DFT results

Crystal  System  Functional  Remark  Result
Mn at the Σ13 (510) symmetric tilt grain boundary about [001] in bcc Mo  solute swapped for a Mo atom 1.6 Å from the plane of the boundary, one per 0.76 nm² of boundary area  r²SCAN  this method missed its lab check  energy change on moving the solute from a substitutional site in bulk Mo to the segregation site -0.01 eV
amorphous In-Zn oxide (In:Zn = 1:2)  metal with a share of the trapped electrons at an O vacancy (charge 0)  HSE06 ΔSCF on r2SCAN geometries  not checked against measurements; a learned potential made the glass; some sites may ionize in a larger cell; some sites aren't minima in HSE06; some sites include a lasting rearrangement of the glass  average Zn 2p binding energy shift of the 19 Zn atoms coordinated by 3 O, with respect to the Zn average in the defect-free film 0.01 eV